Calculated properties

Within r2SCAN meta-GGA, Ni2Ir (Cmcm) is found to have a formation energy of 0.03 eV per atom.
RuLaGe (P4/nmm) was studied in r2SCAN meta-GGA, where its formation energy equals -0.74 eV per atom.
Within r2SCAN meta-GGA, Pr3O4Br (Cmcm) is found to have a formation energy of -3.44 eV per atom.
Within HSE06 hybrid DFT, NbTe4Br (C2/c) is found to have a formation energy of -0.47 eV per atom.